Calculated properties

We ran PET-OMat-S (machine-learned potential) on D022 TaAl3 (I4/mmm) (-1% uniaxial strain along [001]) and found that its strain-induced change in total energy is 1.098 meV atom⁻¹ and its uniaxial stress σ (positive in tension) is -2.310 GPa.
When the Fe-Co-Ni compound Fe2CoNi2 (I4mm) (uniaxial strain ε = -3.6% along [001]) is calculated with MEAM (force field), the strain-induced change in total energy is 5.969 meV atom⁻¹ and the uniaxial stress σ (positive in tension) is -4.425 GPa.
When NbMoN2 (P63/mmc) (+2.4% uniaxial strain along [0001]) is calculated with MACE-MPA-0 (machine-learned potential), the strain-induced change in total energy is 14.18 meV atom⁻¹ and the uniaxial stress σ (positive in tension) is 18.32 GPa.
When the Co-Ni compound CoNi3 (R-3m) (uniaxial strain ε = -0.5% along [0001]) is calculated with MEAM (force field), the strain-induced change in total energy is 0.246 meV atom⁻¹ and the uniaxial stress σ (positive in tension) is -1.462 GPa.